Relaxed structures from a DFT study of randomly placed Br atoms on Ir sites in Ir (Fm-3m); 5.8 per 100 lattice sites

They can include metastable forms, forms that only their symmetry keeps from distorting, and reference structures, such as a clean host or a free molecule. Many lattices were held, and may come from another functional. Learned potentials proposed many of the starting structures, and made any amorphous part.

A periodic cell (12 Br and 196 Ir atoms), relaxed in PBEsol with the lattice free:
208
Lattice="3.8586 -9.6448 9.6493 3.8626 -7.7244 -11.5891 13.5081 5.7881 -0.0001" pbc="T T T"
Ir 5.769 -7.734 -9.675
Ir 7.73 -5.833 -9.717
Ir 11.604 -5.808 -9.668
Ir 9.748 -3.924 -9.735
Ir 17.374 -3.87 -9.652
Ir 13.508 -3.91 -9.615
Ir 15.49 -1.921 -9.602
Br 7.368 -3.885 -7.917
Ir 9.598 -9.655 -7.766
Ir 7.68 -7.716 -7.793
Ir 11.642 -7.743 -7.774
Ir 9.702 -5.749 -7.778
Ir 11.628 -3.914 -7.75
Ir 5.788 -9.655 -7.719
Ir 3.859 -7.726 -7.72
Ir 5.733 -5.837 -7.74
Ir 13.528 -5.816 -7.718
Ir 17.374 -5.81 -7.739
Ir 15.448 -3.885 -7.74
Ir 13.482 -1.931 -7.742
Ir 15.455 0.001 -7.689
Br 9.58 -2.033 -7.329
Br 9.519 -7.485 -5.968
Ir 5.778 -11.657 -5.844
Ir 9.627 -11.587 -5.752
Ir 7.726 -9.721 -5.822
Ir 5.788 -7.699 -5.842
Ir 13.502 -7.744 -5.792
Ir 17.383 -7.707 -5.822
Ir 3.875 -5.799 -5.809
Ir 11.636 -5.774 -5.773
Ir 15.437 -5.797 -5.799
Ir 13.533 -3.875 -5.8
Ir 17.332 -3.888 -5.838
Ir 11.65 -1.955 -5.754
Ir 15.441 -1.976 -5.835
Ir 13.498 -0.018 -5.821
Ir 11.539 -9.581 -5.72
Ir 7.687 -5.785 -5.729
Ir 9.693 -3.949 -5.715
Ir 5.752 -3.848 -5.747
Ir 7.661 -1.872 -5.677
Br 5.902 -9.532 -4.094
Ir 9.646 -13.538 -3.872
Ir 7.726 -11.622 -3.852
Ir 15.505 -11.559 -3.863
Ir 13.518 -9.611 -3.864
Ir 17.373 -9.62 -3.924
Ir 3.834 -7.711 -3.858
Ir 15.434 -7.728 -3.864
Ir 19.293 -7.71 -3.882
Ir 5.748 -5.822 -3.86
Ir 13.519 -5.799 -3.865
Ir 17.35 -5.819 -3.878
Ir 7.704 -3.903 -3.896
Ir 15.478 -3.859 -3.884
Ir 3.886 -3.819 -3.87
Ir 13.496 -1.99 -3.871
Ir 5.738 -1.892 -3.871
Ir 9.684 -1.916 -3.884
Ir 11.597 -0.005 -3.863
Ir 13.464 1.98 -3.88
Ir 11.526 -11.57 -3.811
Ir 9.615 -9.674 -3.833
Ir 7.716 -7.707 -3.773
Ir 11.605 -7.719 -3.832
Ir 9.674 -5.767 -3.797
Ir 11.604 -3.87 -3.833
Ir 7.701 0.042 -3.849
Br 15.265 0.17 -3.733
Ir 11.559 -13.56 -1.958
Ir 15.446 -13.553 -1.977
Ir 13.612 -11.59 -2.034
Ir 15.436 -9.666 -1.991
Ir 11.548 -9.612 -1.967
Ir 19.328 -9.621 -1.959
Ir 17.419 -7.76 -1.994
Ir 15.437 -5.738 -1.98
Ir 9.623 -15.458 -1.943
Ir 7.703 -13.519 -1.949
Ir 5.798 -11.603 -1.92
Ir 9.581 -11.602 -1.945
Ir 7.747 -9.639 -1.883
Ir 5.777 -7.691 -1.872
Ir 9.65 -7.722 -1.932
Ir 13.475 -7.69 -1.949
Ir 3.942 -5.799 -1.92
Ir 7.718 -5.777 -1.914
Ir 11.591 -5.807 -1.919
Ir 5.751 -3.89 -1.916
Ir 9.704 -3.888 -1.91
Ir 13.498 -3.875 -1.924
Ir 17.362 -3.882 -1.905
Ir 1.961 -3.74 -1.92
Br 7.715 -2.191 -1.936
Ir 15.442 -2.064 -1.94
Ir 3.877 -1.9 -1.914
Ir 11.556 -1.927 -1.93
Ir 5.76 0.04 -1.931
Ir 9.685 0.029 -1.93
Ir 13.41 -0.019 -1.922
Ir 11.585 1.942 -1.936
Ir 13.5 3.868 -1.936
Br 17.571 -11.75 -1.77
Br 15.418 -0.049 -0.343
Br 11.909 -11.438 -0.21
Br 15.618 -7.584 -0.213
Ir 9.551 -13.522 -0.087
Ir 7.699 -15.453 -0.012
Ir 7.716 -11.569 -0.007
Ir 15.415 -11.533 0.005
Ir 5.802 -9.664 -0.013
Ir 9.614 -9.622 0.025
Ir 13.588 -9.558 0.001
Ir 17.4 -9.64 0.048
Ir 3.897 -7.768 0.024
Ir 7.711 -7.716 -0.006
Ir 11.593 -7.737 0.012
Ir 19.288 -7.726 0.01
Ir 5.78 -5.798 0.044
Ir 9.661 -5.795 0.006
Ir 13.475 -5.777 0.019
Ir 17.416 -5.751 0.024
Ir 11.59 -3.864 -0.001
Ir 15.425 -3.875 0.043
Ir 3.872 -3.818 0.021
Ir 13.48 -1.969 0.025
Ir 1.914 -1.933 0.019
Ir 5.762 -1.904 0.03
Ir 9.71 -1.923 0.025
Ir 3.849 -0.002 -0.015
Ir 7.725 0.025 0.003
Ir 11.601 0.001 0.023
Ir 5.786 1.899 -0.02
Ir 9.658 1.933 -0.011
Ir 13.482 1.961 0.029
Ir 11.603 3.833 -0.032
Ir 7.725 -3.909 0.081
Ir 7.74 -1.874 1.841
Ir 7.719 -13.509 1.931
Ir 5.801 -11.572 1.934
Ir 7.707 -9.636 1.936
Ir 15.468 -9.629 1.935
Ir 5.788 -7.725 1.941
Ir 9.63 -7.707 1.931
Ir 7.714 -5.833 1.918
Ir 11.584 -5.801 1.94
Ir 5.74 -3.898 1.893
Ir 9.7 -3.882 1.907
Ir 13.518 -3.869 1.926
Ir 17.374 -3.858 1.937
Ir 3.83 -1.929 1.927
Ir 11.599 -1.933 1.941
Ir 5.791 0.004 1.938
Ir 9.674 0.028 1.892
Ir 11.587 1.927 1.934
Ir 9.576 -11.524 1.969
Ir 11.513 -9.58 1.95
Ir 13.494 -7.736 1.953
Ir 17.41 -7.706 1.99
Ir 3.86 -5.803 1.954
Ir 15.434 -5.757 1.975
Ir 1.927 -3.841 1.959
Ir 15.435 -1.958 1.966
Ir 13.491 -0.003 1.957
Ir 5.82 -13.472 3.832
Ir 15.439 -7.712 3.834
Ir 9.66 -5.849 3.807
Ir 3.874 -3.886 3.849
Ir 11.61 -3.843 3.819
Br 7.701 -3.464 3.846
Ir 9.711 -1.855 3.829
Ir 15.44 -0.015 3.818
Ir 7.689 -11.546 3.866
Ir 5.775 -9.639 3.867
Ir 9.628 -9.631 3.872
Ir 13.507 -9.589 3.902
Ir 3.851 -7.73 3.854
Ir 7.702 -7.709 3.857
Ir 11.581 -7.714 3.862
Ir 5.764 -5.819 3.868
Ir 13.521 -5.791 3.854
Ir 17.369 -5.779 3.857
Ir 15.444 -3.854 3.878
Ir 13.499 -1.927 3.859
Ir 11.575 0.014 3.869
Ir 5.794 -11.564 5.778
Ir 7.704 -9.631 5.802
Ir 5.771 -7.731 5.785
Ir 9.644 -7.712 5.788
Ir 13.523 -7.728 5.782
Ir 7.643 -5.862 5.8
Ir 3.854 -5.801 5.784
Ir 11.633 -5.819 5.779
Ir 15.436 -5.768 5.773
Br 9.634 -4.238 5.838
Ir 17.374 -3.86 5.786
Ir 13.494 -3.841 5.793
Ir 11.599 -1.9 5.781
Ir 15.436 -1.931 5.772
Ir 5.768 -9.651 7.722
Ir 11.594 -7.764 7.71
Ir 3.853 -7.714 7.708
Ir 7.681 -7.736 7.727
Ir 13.507 -5.832 7.662
Ir 15.467 -3.84 7.667
Ir 9.643 -5.846 7.758
Ir 17.35 -3.854 9.635

A periodic cell (12 Br and 196 Ir atoms), relaxed in PBEsol with the lattice free:
208
Lattice="3.8582 -7.7167 -11.574 -11.5992 3.857 -7.7234 7.7286 11.5745 -3.8536" pbc="T T T"
Ir -0.003 7.71 -23.116
Ir -1.849 3.848 -21.218
Ir 0.025 5.782 -21.199
Ir -1.887 1.852 -19.339
Ir 0.053 3.887 -19.322
Ir 1.936 5.802 -19.3
Ir -1.862 5.861 -19.289
Ir 0.025 7.707 -19.308
Ir -5.783 -1.963 -19.224
Ir -3.812 -0.03 -19.246
Br -0.053 9.71 -17.604
Br -1.929 3.615 -17.512
Ir -5.785 -3.859 -17.361
Ir -7.731 -1.934 -17.365
Ir -5.807 -0.022 -17.372
Ir 0.03 1.896 -17.356
Ir 3.79 1.938 -17.415
Ir 1.898 3.873 -17.352
Ir 5.748 3.925 -17.416
Ir 3.846 5.79 -17.368
Ir -3.842 -1.933 -17.35
Ir -1.922 0.016 -17.346
Ir -3.901 1.856 -17.297
Ir -3.887 5.855 -17.299
Ir 0.027 5.856 -17.34
Ir -1.964 7.668 -17.326
Ir 1.988 7.686 -17.333
Ir -5.748 -1.946 -15.463
Ir 1.902 -1.903 -15.479
Ir -7.729 0.021 -15.46
Ir -3.842 -3.863 -15.44
Ir -1.974 -1.903 -15.443
Ir -3.871 -0.017 -15.404
Ir -0.03 -0.026 -15.447
Ir 3.787 -0.022 -15.428
Ir -5.791 1.911 -15.409
Ir -1.933 1.897 -15.378
Ir 1.918 1.932 -15.442
Br 5.765 2.288 -15.372
Ir -3.885 3.869 -15.383
Ir 0.032 3.876 -15.383
Ir 3.798 3.907 -15.429
Ir 7.789 3.908 -15.403
Ir -5.799 5.791 -15.43
Ir -1.93 5.811 -15.407
Ir 1.922 5.797 -15.416
Ir 5.792 5.786 -15.408
Ir -3.873 7.733 -15.421
Ir 0.001 7.698 -15.396
Ir 3.86 7.711 -15.407
Ir -1.964 9.638 -15.395
Ir 1.961 9.626 -15.4
Br 0.076 -3.767 -15.196
Ir 5.784 -0.068 -13.638
Ir 0.007 -5.862 -13.465
Ir -1.989 -3.872 -13.465
Ir -3.892 -1.941 -13.492
Ir 3.753 -1.926 -13.52
Ir -5.738 0.019 -13.478
Ir -1.935 -0.006 -13.486
Ir 1.843 0.006 -13.546
Ir -7.683 1.838 -13.456
Ir -3.841 1.935 -13.501
Ir -0.007 1.929 -13.494
Ir 3.745 1.938 -13.481
Ir 7.832 1.969 -13.485
Ir -5.814 3.859 -13.501
Ir -1.946 3.868 -13.53
Ir 1.912 3.875 -13.484
Ir 9.681 3.887 -13.491
Ir -3.852 5.784 -13.501
Ir -0.012 5.788 -13.486
Ir 3.845 5.803 -13.477
Ir 7.699 5.817 -13.471
Ir -5.729 7.697 -13.507
Ir -1.931 7.726 -13.496
Ir 1.926 7.72 -13.498
Ir 5.772 7.714 -13.49
Ir -3.891 9.622 -13.498
Ir 3.871 9.639 -13.483
Ir -0.003 9.657 -13.535
Ir -1.987 11.537 -13.501
Ir 1.935 -3.856 -13.418
Ir -0.036 -1.877 -13.438
Ir 5.783 3.936 -13.443
Br 4.117 0.073 -11.73
Br 7.4 0.186 -11.666
Ir -0.036 -3.867 -11.579
Ir -1.951 -1.93 -11.564
Ir -7.739 -0.032 -11.584
Ir -3.85 -0.01 -11.567
Ir -9.717 1.904 -11.567
Ir -5.742 1.938 -11.617
Ir -1.942 1.936 -11.572
Ir -7.686 3.888 -11.587
Ir -3.85 3.862 -11.586
Ir -0.023 3.871 -11.583
Ir 3.814 3.854 -11.566
Ir 7.75 3.857 -11.554
Ir -5.767 5.772 -11.583
Ir -1.925 5.78 -11.581
Ir 1.916 5.793 -11.565
Ir 5.79 5.795 -11.563
Ir 9.597 5.796 -11.593
Ir -3.854 7.712 -11.575
Ir -0.008 7.718 -11.583
Ir 3.844 7.718 -11.569
Ir 7.705 7.716 -11.569
Ir -1.925 9.629 -11.586
Ir 1.918 9.635 -11.576
Ir -3.837 11.58 -11.58
Ir 1.91 -5.789 -11.512
Ir 3.801 -3.825 -11.463
Ir 5.775 -2.012 -11.485
Ir 1.883 -1.941 -11.533
Ir 0 0.011 -11.548
Ir 1.864 1.964 -11.546
Ir 5.774 2.064 -11.547
Ir -5.711 9.635 -11.548
Ir -0.024 11.531 -11.545
Ir -1.963 13.514 -11.548
Ir -5.761 -0.045 -9.665
Ir -1.954 0.003 -9.656
Ir -3.885 1.935 -9.657
Ir -0.022 1.927 -9.658
Ir -9.656 3.85 -9.662
Ir -5.744 3.889 -9.662
Ir -1.946 3.851 -9.65
Ir -7.707 5.704 -9.653
Ir -3.85 5.783 -9.662
Ir -0.029 5.787 -9.667
Ir -5.787 7.681 -9.658
Ir -1.94 7.697 -9.666
Ir 1.911 7.721 -9.669
Ir 5.77 7.701 -9.655
Ir -7.611 9.648 -9.687
Ir -0.026 9.64 -9.665
Ir -1.923 11.57 -9.661
Ir 1.918 11.566 -9.652
Ir -0.008 13.501 -9.663
Ir 1.891 -3.852 -9.629
Ir -0.03 -1.933 -9.646
Ir 3.829 -1.938 -9.592
Ir 1.878 0.002 -9.604
Ir 3.831 1.97 -9.616
Ir 1.903 3.876 -9.643
Ir 5.778 3.897 -9.63
Ir 3.86 5.79 -9.635
Ir 7.749 5.795 -9.634
Ir -3.828 9.629 -9.636
Ir 3.845 9.666 -9.639
Ir 5.831 -0.009 -9.511
Br -7.565 1.817 -9.507
Ir 3.877 0.02 -7.769
Ir 1.895 1.947 -7.754
Ir 1.855 5.784 -7.784
Ir -0.044 7.72 -7.758
Ir 3.849 7.716 -7.822
Ir 1.859 9.666 -7.757
Ir 1.873 -1.953 -7.732
Ir -1.957 -1.935 -7.724
Ir -3.871 -0.023 -7.729
Ir -0.066 0.012 -7.74
Ir -5.759 1.938 -7.685
Ir -1.956 1.921 -7.735
Ir -3.874 3.85 -7.699
Ir -0.025 3.843 -7.749
Ir 3.871 3.846 -7.731
Ir -7.737 3.891 -7.702
Ir -5.795 5.782 -7.718
Ir -1.954 5.787 -7.737
Ir 5.829 5.804 -7.745
Ir -3.85 7.695 -7.748
Ir 7.722 7.715 -7.709
Ir -1.943 9.651 -7.744
Ir 5.809 9.663 -7.742
Ir -0.03 11.575 -7.725
Ir 3.836 11.605 -7.741
Ir 1.894 13.479 -7.739
Br 2.175 -0.179 -5.883
Ir -1.959 3.861 -5.87
Ir 1.88 -3.804 -5.768
Ir -0.088 -1.966 -5.8
Ir -1.93 -0.012 -5.815
Ir -3.882 1.899 -5.826
Ir -0.056 1.934 -5.792
Ir 3.92 2.015 -5.793
Ir 1.863 3.775 -5.793
Ir -5.817 3.852 -5.803
Br 3.663 5.643 -5.8
Ir -3.881 5.812 -5.846
Ir -0.035 5.78 -5.831
Ir -1.95 7.722 -5.806
Ir 1.754 7.715 -5.848
Ir 5.913 7.714 -5.777
Br 3.819 9.102 -5.768
Ir 7.74 9.704 -5.779
Ir 5.746 11.519 -5.756
Ir -0.101 3.904 -3.955
Ir -0.034 -0.032 -3.873
Ir -1.988 1.88 -3.923
Ir 1.966 1.897 -3.921
Ir 3.927 3.805 -3.865
Ir 1.859 5.827 -3.902
Ir 5.865 9.667 -3.796
Ir 3.977 7.687 -3.721
Br 0.052 2.06 -2.245
Br 2.148 4.108 -1.831

A periodic cell (12 Br and 196 Ir atoms), relaxed in PBEsol with the lattice free:
208
Lattice="3.8555 -7.7157 -11.5721 -11.605 3.8563 -7.7266 7.7314 11.5756 -3.8519" pbc="T T T"
Ir -0.011 7.709 -23.119
Ir -1.838 3.862 -21.221
Ir 0.036 5.793 -21.203
Ir -1.869 1.877 -19.313
Ir 0.067 3.878 -19.322
Ir -1.873 5.843 -19.298
Ir 1.935 5.805 -19.299
Ir 0.027 7.712 -19.305
Ir -5.778 -1.957 -19.232
Ir -3.813 -0.022 -19.24
Br -2.062 3.818 -17.661
Br -0.12 9.726 -17.581
Ir -5.784 -3.856 -17.358
Ir -7.737 -1.934 -17.368
Ir -3.845 -1.929 -17.354
Ir -5.811 -0.02 -17.371
Ir 3.786 1.936 -17.414
Ir 5.741 3.924 -17.415
Ir 3.843 5.789 -17.367
Ir -1.919 0.031 -17.341
Ir -3.891 1.869 -17.29
Ir 0.022 1.903 -17.349
Ir 1.892 3.867 -17.347
Ir -3.902 5.85 -17.296
Ir 0.031 5.856 -17.336
Ir -1.966 7.663 -17.324
Ir 1.983 7.689 -17.337
Ir -5.751 -1.944 -15.465
Ir 1.889 -1.904 -15.476
Ir -7.726 0.017 -15.462
Ir -3.846 -3.859 -15.44
Ir -1.977 -1.899 -15.44
Ir -3.873 -0.01 -15.407
Ir -0.037 -0.021 -15.449
Ir 3.771 -0.02 -15.431
Ir -5.794 1.911 -15.412
Ir -1.931 1.907 -15.388
Ir 1.912 1.933 -15.444
Br 5.803 2.303 -15.389
Ir -3.882 3.861 -15.376
Ir 0.018 3.862 -15.393
Ir 3.795 3.904 -15.426
Ir 7.797 3.907 -15.406
Ir -5.807 5.793 -15.426
Ir -1.928 5.807 -15.404
Ir 1.917 5.792 -15.415
Ir 5.789 5.786 -15.409
Ir -3.876 7.734 -15.421
Ir 0.005 7.695 -15.395
Ir 3.856 7.711 -15.409
Ir -1.965 9.636 -15.393
Ir 1.958 9.625 -15.403
Br 0.063 -3.846 -15.198
Ir 5.757 -0.025 -13.68
Ir 1.83 0.01 -13.554
Ir 0.006 -5.87 -13.462
Ir -1.992 -3.87 -13.467
Ir -3.896 -1.942 -13.496
Ir 3.731 -1.919 -13.513
Ir -5.738 0.019 -13.482
Ir -1.939 -0.011 -13.483
Ir -7.677 1.831 -13.462
Ir -3.842 1.935 -13.504
Ir -0.015 1.93 -13.494
Ir 3.748 1.94 -13.483
Ir 7.831 1.964 -13.476
Ir -5.816 3.86 -13.502
Ir -1.948 3.864 -13.533
Ir 1.911 3.874 -13.484
Ir 9.682 3.877 -13.483
Ir -3.856 5.784 -13.502
Ir -0.016 5.783 -13.489
Ir 3.842 5.8 -13.48
Ir 7.699 5.817 -13.469
Ir -5.739 7.699 -13.501
Ir -1.933 7.723 -13.498
Ir 1.925 7.717 -13.498
Ir 5.769 7.714 -13.489
Ir -3.894 9.616 -13.501
Ir 3.871 9.634 -13.482
Ir 0 9.658 -13.537
Ir -1.985 11.532 -13.51
Ir 1.912 -3.848 -13.427
Ir -0.041 -1.88 -13.441
Ir 5.78 3.93 -13.439
Br 4.023 0.065 -11.724
Br 7.262 0.06 -11.743
Ir -0.041 -3.868 -11.575
Ir -1.955 -1.93 -11.566
Ir -7.729 -0.026 -11.577
Ir -3.856 -0.011 -11.568
Ir -9.723 1.901 -11.574
Ir -5.749 1.932 -11.612
Ir -1.945 1.934 -11.573
Ir -7.684 3.889 -11.586
Ir -3.856 3.859 -11.584
Ir -0.025 3.868 -11.583
Ir 3.812 3.852 -11.565
Ir 7.749 3.855 -11.555
Ir -5.771 5.775 -11.58
Ir -1.927 5.778 -11.582
Ir 1.914 5.787 -11.564
Ir 5.791 5.79 -11.561
Ir 9.599 5.79 -11.596
Ir -3.855 7.711 -11.577
Ir -0.007 7.712 -11.584
Ir 3.843 7.712 -11.567
Ir 7.704 7.717 -11.568
Ir -1.924 9.625 -11.587
Ir 1.918 9.633 -11.577
Ir -3.833 11.581 -11.583
Ir -1.964 13.514 -11.55
Ir 1.903 -5.796 -11.513
Ir 3.81 -3.814 -11.479
Ir 5.768 -2.015 -11.477
Ir 1.871 -1.945 -11.527
Ir -0.004 0.008 -11.547
Ir 1.86 1.967 -11.545
Ir 5.782 2.06 -11.543
Ir -5.705 9.641 -11.549
Ir -0.015 11.523 -11.547
Ir -5.766 -0.044 -9.67
Ir -1.959 0.001 -9.656
Ir -3.889 1.932 -9.66
Ir -0.023 1.922 -9.656
Ir -1.948 3.85 -9.65
Ir -9.675 3.856 -9.681
Ir -5.746 3.886 -9.667
Ir -3.853 5.785 -9.661
Ir -0.031 5.783 -9.666
Ir -1.941 7.694 -9.664
Ir 1.908 7.717 -9.67
Ir 5.77 7.697 -9.654
Ir -0.026 9.634 -9.667
Ir -7.565 9.678 -9.658
Ir -1.921 11.569 -9.661
Ir 1.921 11.562 -9.65
Ir -0.002 13.5 -9.659
Ir 1.893 -3.854 -9.628
Ir -0.035 -1.932 -9.641
Ir 3.833 -1.944 -9.592
Ir 1.873 -0.001 -9.591
Ir 3.834 1.962 -9.613
Ir 1.9 3.873 -9.643
Ir 5.781 3.89 -9.629
Ir -7.712 5.702 -9.649
Ir 3.858 5.785 -9.636
Ir 7.75 5.792 -9.632
Ir -5.779 7.686 -9.648
Ir -3.823 9.627 -9.637
Ir 3.847 9.664 -9.638
Ir 5.829 0.003 -9.5
Br -7.646 1.852 -9.427
Ir 3.87 0.021 -7.756
Ir 1.851 5.778 -7.783
Ir -0.043 7.714 -7.755
Ir 3.846 7.713 -7.824
Ir 1.857 9.664 -7.76
Ir 1.878 -1.951 -7.731
Ir -1.962 -1.937 -7.723
Ir -3.876 -0.025 -7.731
Ir -0.064 0.009 -7.735
Ir -5.753 1.934 -7.685
Ir -1.957 1.918 -7.733
Ir 1.891 1.943 -7.749
Ir -3.874 3.85 -7.698
Ir -0.029 3.839 -7.746
Ir 3.867 3.839 -7.733
Ir -7.731 3.896 -7.701
Ir -5.797 5.787 -7.717
Ir -1.957 5.783 -7.737
Ir 5.833 5.8 -7.748
Ir -3.854 7.701 -7.741
Ir 7.726 7.714 -7.711
Ir -1.944 9.649 -7.744
Ir 5.814 9.663 -7.743
Ir -0.029 11.573 -7.726
Ir 3.838 11.601 -7.737
Ir 1.892 13.476 -7.742
Ir -1.96 3.859 -5.862
Ir 1.883 -3.805 -5.769
Ir -0.091 -1.975 -5.809
Br 2.174 -0.206 -5.812
Ir -1.929 -0.012 -5.811
Ir -3.886 1.893 -5.832
Ir -0.061 1.929 -5.782
Ir 3.917 2.014 -5.791
Ir 1.855 3.769 -5.785
Ir -5.815 3.858 -5.802
Br 3.656 5.665 -5.842
Ir -3.882 5.81 -5.841
Ir -0.046 5.779 -5.829
Ir -1.952 7.716 -5.811
Ir 1.757 7.712 -5.84
Ir 5.92 7.714 -5.774
Br 3.831 9.101 -5.78
Ir 7.743 9.707 -5.786
Ir 5.764 11.531 -5.767
Ir -0.044 -0.019 -3.86
Ir -1.976 1.871 -3.915
Ir 1.943 1.892 -3.91
Ir 3.927 3.803 -3.862
Ir -0.114 3.887 -3.943
Ir 1.826 5.822 -3.907
Ir 5.873 9.667 -3.796
Ir 3.987 7.689 -3.733
Br 0.143 2.199 -2.042
Br 2.25 4.187 -1.973

A periodic cell (12 Br and 196 Ir atoms), relaxed in PBEsol with the lattice free:
208
Lattice="0.0024 11.5763 -7.7238 0.0036 -7.7174 -11.5853 -15.4433 0 0.0048" pbc="T T T"
Ir -3.938 3.808 -19.254
Ir -11.545 1.911 -17.421
Ir -7.713 1.929 -17.395
Ir -3.84 1.913 -17.378
Ir -0.018 1.899 -17.422
Ir -5.787 3.825 -17.393
Ir -13.477 3.897 -17.399
Ir -9.645 3.831 -17.33
Ir -1.943 3.806 -17.335
Br -13.652 2.105 -15.551
Ir -7.657 0.073 -15.484
Ir -5.751 1.942 -15.457
Ir -7.722 3.815 -15.472
Ir -3.799 3.802 -15.462
Ir -9.629 5.826 -15.486
Ir -1.95 5.807 -15.458
Ir -13.486 -1.905 -15.432
Ir -11.602 0.018 -15.425
Ir -3.847 -0.015 -15.443
Ir -0.003 -0.024 -15.435
Ir -9.675 1.893 -15.444
Ir -1.889 1.895 -15.429
Ir -11.557 3.909 -15.437
Ir -0.038 3.897 -15.415
Ir -13.513 5.788 -15.426
Br -5.881 5.631 -15.15
Ir -9.671 3.879 -13.654
Ir -9.704 -3.911 -13.497
Ir -5.792 -3.884 -13.48
Ir -1.881 -3.85 -13.492
Ir -13.493 -3.835 -13.525
Br -8.022 -2.042 -13.464
Ir -15.426 -1.93 -13.511
Ir -11.613 -1.933 -13.47
Ir -3.867 -1.875 -13.451
Ir -13.511 -0.042 -13.483
Ir -9.662 0.028 -13.499
Ir -5.751 0.012 -13.513
Ir -1.916 -0.002 -13.5
Ir -11.556 1.886 -13.532
Ir -7.675 1.863 -13.547
Ir -3.819 1.918 -13.514
Ir -0.035 1.914 -13.464
Ir -5.719 3.805 -13.473
Ir -13.523 3.924 -13.486
Ir -1.922 3.859 -13.51
Ir -11.584 5.841 -13.545
Ir -3.784 5.806 -13.484
Ir -0.003 5.806 -13.516
Ir -7.744 5.895 -13.498
Ir -9.696 7.716 -13.491
Br -8.236 3.855 -11.698
Br -9.706 -6.075 -11.585
Ir -13.498 -5.769 -11.594
Ir -15.403 -3.81 -11.579
Ir -11.623 -3.823 -11.563
Ir -3.865 -3.848 -11.599
Ir -1.921 -1.947 -11.573
Ir -11.609 0 -11.571
Ir -3.827 -0.01 -11.565
Ir 0.005 -0.016 -11.579
Ir -13.562 1.881 -11.595
Ir -5.74 1.876 -11.605
Ir -1.916 1.929 -11.563
Br -11.691 3.661 -11.582
Ir -15.421 3.868 -11.571
Ir -3.786 3.854 -11.603
Ir -13.551 5.839 -11.569
Ir -5.744 5.85 -11.633
Ir -1.905 5.792 -11.572
Ir -9.671 5.896 -11.55
Ir -15.438 7.729 -11.582
Ir -11.597 7.712 -11.574
Ir -3.819 7.733 -11.573
Ir -5.787 -5.784 -11.529
Ir -7.68 -3.869 -11.544
Ir -13.525 -1.923 -11.546
Ir -9.704 -1.937 -11.532
Ir -5.74 -1.892 -11.53
Ir -7.659 0.021 -11.544
Ir -9.625 1.804 -11.541
Ir -7.706 7.703 -11.538
Br -1.665 -5.942 -11.38
Br -5.877 3.905 -9.968
Ir -7.698 -5.767 -9.651
Ir -5.757 -3.837 -9.674
Ir -7.706 -1.926 -9.657
Ir -0.008 5.799 -9.657
Ir -13.508 7.71 -9.652
Ir -1.896 7.749 -9.655
Ir -7.717 9.636 -9.676
Ir -15.388 -5.753 -9.595
Ir -3.886 -5.773 -9.627
Ir -11.616 -5.749 -9.613
Ir -13.515 -3.847 -9.645
Ir -9.665 -3.819 -9.646
Ir -1.926 -3.808 -9.604
Ir -11.605 -1.928 -9.64
Ir -3.82 -1.921 -9.636
Ir 0.004 -1.918 -9.643
Ir -13.525 0 -9.632
Ir -9.667 -0.025 -9.639
Ir -5.757 0.027 -9.633
Ir -1.9 -0.002 -9.645
Ir -11.588 1.881 -9.596
Ir -7.729 1.862 -9.594
Ir -3.801 1.9 -9.632
Ir 0.001 1.926 -9.647
Ir -13.555 3.875 -9.603
Ir -1.936 3.862 -9.647
Ir -11.586 5.833 -9.612
Ir -7.734 5.849 -9.573
Ir -3.807 5.829 -9.636
Ir -9.658 7.736 -9.638
Ir -5.78 7.698 -9.638
Ir -15.425 9.63 -9.647
Ir -11.595 9.637 -9.649
Ir -3.861 9.599 -9.627
Ir -9.632 3.862 -9.523
Ir -7.767 -3.838 -7.783
Ir -5.715 -1.956 -7.778
Ir -15.429 -3.847 -7.698
Ir -11.589 -3.84 -7.722
Ir -3.809 -3.824 -7.723
Ir -13.512 -1.928 -7.708
Ir -9.724 -1.917 -7.742
Ir -1.906 -1.906 -7.713
Ir -15.437 -0.002 -7.708
Ir -11.595 -0.008 -7.695
Ir -7.726 0.016 -7.732
Ir -3.83 0.004 -7.724
Ir -13.516 1.924 -7.72
Ir -9.661 1.911 -7.707
Ir -5.766 1.907 -7.699
Ir -1.911 1.933 -7.721
Ir -7.724 3.844 -7.693
Ir -15.436 3.862 -7.729
Ir -11.596 3.853 -7.739
Ir -3.814 3.853 -7.669
Ir -13.522 5.785 -7.728
Ir -9.652 5.793 -7.703
Ir -5.764 5.808 -7.697
Ir -1.921 5.79 -7.724
Ir -15.439 7.718 -7.729
Ir -11.578 7.732 -7.726
Ir -7.707 7.744 -7.718
Ir -3.843 7.724 -7.729
Ir -13.502 9.637 -7.716
Ir -5.791 9.619 -7.733
Ir -1.924 9.624 -7.713
Ir -9.639 9.667 -7.74
Ir -15.376 11.523 -7.73
Ir -11.63 11.546 -7.737
Ir -7.662 11.539 -7.726
Br -7.62 -1.878 -6.039
Ir -5.804 3.839 -5.862
Ir -1.915 -3.851 -5.8
Ir -13.51 -3.844 -5.778
Ir -15.429 -1.926 -5.79
Ir -11.572 -1.926 -5.77
Ir -3.857 -1.926 -5.788
Ir -13.497 0.005 -5.802
Ir -9.695 0.02 -5.766
Ir -5.747 0.019 -5.781
Ir -1.908 -0.004 -5.782
Ir -15.418 1.932 -5.799
Ir -11.595 1.935 -5.783
Ir -7.718 1.884 -5.787
Ir -3.842 1.917 -5.827
Ir -9.647 3.791 -5.813
Ir -13.51 3.854 -5.803
Ir -1.875 3.853 -5.833
Ir -15.424 5.793 -5.793
Ir -11.65 5.788 -5.844
Ir -7.648 5.795 -5.813
Ir -3.839 5.824 -5.849
Ir -13.51 7.68 -5.831
Ir -5.766 7.738 -5.791
Ir -1.923 7.707 -5.788
Ir -9.634 7.769 -5.838
Ir -5.732 -3.824 -5.74
Br -9.724 5.775 -4.25
Ir -1.898 -1.978 -3.9
Ir -13.511 -1.922 -3.858
Ir -15.379 -0.013 -3.893
Ir -11.59 0 -3.856
Ir -3.895 0.007 -3.914
Ir -13.517 1.925 -3.881
Ir -5.803 1.887 -3.9
Ir -1.856 1.96 -3.911
Ir -11.615 3.825 -3.857
Ir -7.635 3.785 -3.9
Ir -0.01 3.873 -3.884
Ir -5.796 5.822 -3.894
Ir -1.878 5.834 -3.893
Ir -9.675 -1.931 -3.829
Ir -5.76 -1.929 -3.811
Ir -7.731 0.002 -3.829
Ir -9.654 1.943 -3.83
Br -3.819 4.066 -3.672
Br -2.189 0.185 -2.139
Ir -9.641 -0.031 -1.974
Ir -11.627 1.944 -1.967
Ir -15.352 1.98 -1.968
Ir -7.668 1.957 -1.95
Ir -13.532 -0.011 -1.937
Ir -5.781 -0.016 -1.928
Ir -3.923 1.937 -1.867
